Computed values

Task: estimate the DD-r2SCAN result for Sr on Hf's site next to interstitial H in monoclinic HfO2 in P21/c (net spin 0 μB at charge +1 and 1 μB at charge 0) (remark: one charge is never the lowest (negative U)).
Answer: mass-weighted displacement ΔQ between the charge states (+1/0) 5.29 amu^½ Å and largest displacement of an atom between the charge states (+1/0) 0.55 Å